We ran HSE06 on YZr3 (P4/mmm) and found that its ΔE$_f$ is 0.1 eV per atom.

When Hg2Pd3 (C2/m) is calculated with HSE06, the lowest zone-center optical phonon frequency (negative if imaginary) is 81.80 cm^-1.

When monoclinic CdZn$_5$MgSe$_7$ (Cm, no. 8) is calculated with HSE06 (remark: without LO-TO splitting), the highest Γ-point phonon frequency is 297 cm^-1.

We ran vdW-DF2 on hexagonal Sr$_3$Li$_3$P$_2$Sb (P-62m, no. 189) and found that its average volume per atom is 26 Å³/atom.

When Cs2AgRhCl6 (Fm-3m) is calculated with PET-MAD-S 1.6 (machine-learned potential), the lowest zone-center optical phonon frequency (negative if imaginary) is 58.80 cm^-1.

We ran LAK on tetragonal Zr$_2$N$_2$O (I4/mmm, no. 139) (+0.8% (001) biaxial strain) and found that its calculated bandgap is 2.1 eV.

We ran HSE06 on tetragonal RuMoTi$_2$ (P4/mmm, no. 123) and found that its compression modulus is 215 GPa.

We ran N12 on K4Cu4SeS3 (Imm2) (-1.2% biaxial strain in the (010) plane) and found that its average volume per atom is 22 Å³/atom.

When tetragonal Al$_4$PAs$_2$Sb (I-42m, no. 121) is calculated with PET-OMat-S (machine-learned potential), the modulus of rigidity (Hill average) is 37.28 GPa, the E$_{Hill}$ is 93.87 GPa, the elastic stiffness constant C$_{11}$ is 99.30 GPa, the elastic stiffness constant C$_{12}$ is 47.22 GPa, the elastic stiffness constant C$_{13}$ is 48.36 GPa and the elastic stiffness constant C$_{33}$ is 97.81 GPa.

When rhombohedral Ga$_5$In$_3$P$_2$As$_6$ (R3m, no. 160) (under an applied pressure of 1 GPa) is calculated with MACE-MPA-0 (machine-learned potential), the average volume per atom is 25 Å³/atom.

We ran r²SCAN+SOC on V5Cu (Cmmm) and found that its average volume per atom is 13 Å³/atom.

When orthorhombic In$_4$BSb$_5$ (Imm2, no. 44) (+1% (001) biaxial strain) is calculated with r²SCAN, the lowest zone-center optical phonon frequency (negative if imaginary) is 36.92 cm^-1.